DFT results

crystal, symmetry, system, theory, remark, result
Sr2MgCu3As4, P-4m2, "neutral Mg vacancy, 40-atom cell", PBEsol, -, DOS within ~0.4 eV of E_F 0.273 states/eV per atom
Cu3In(100) slab, No. 139, thickness t = 7.6 Å, HSE06, doubtful, DOS within ~0.2 eV of E_F 0.260 states/eV per atom
cadmium iodide, No. 164, "In_Cd center (site 3 of 3), 1 of 12 replaced", SevenNet-l3i5+D3(BJ) (machine-learned potential), -, ΔE_sub 0.21 eV
Sr2Mg6Zn3, No. 157, -, HISS, -, DOS within ~0.4 eV of E_F 0.515 states/eV per atom
TiPd7Cu4(10-10) slab, No. 164, thickness t = 11.1 Å, r2SCAN, doubtful: the cell's symmetry or starting geometry may have kept it from a lower structure, γ_surf 1.69 J m⁻²
NbMo, No. 227, -, PET-OMat-S (machine-learned potential), -, volume 16.9 Å³/atom
Pb3SnSe3Te, No. 38, "Ga_Pb center (next to 4 Se and 2 Te), 1 of 12 replaced", MACE-MPA-0 (machine-learned potential), -, ΔE_sub 0.53 eV
SrAu6Ge, No. 166, -, HSE06, -, calculated band gap E_g 0.00 eV